Simulation summary

K4Au6S5 in P31m, no. 157
functional: PET-OMat-S (machine-learned potential)
remark: without LO-TO splitting
highest optical phonon frequency at Γ: 346 cm^-1

ordered PbS0.875Se0.125 in Fmm2, no. 42
functional: DFT-LDA
theoretical bandgap energy: 0.89 eV

HfSTe, 2D sheet, under an in-plane biaxial strain of +1%
functional: GGA-PBEsol
remark: doubtful
workfunction: 4.75 eV

Na2TaNbO6 in R3, +2% biaxial strain in the (0001) plane
functional: GGA-PBE
theoretical lowest direct band-gap energy E_dir: 4.173 eV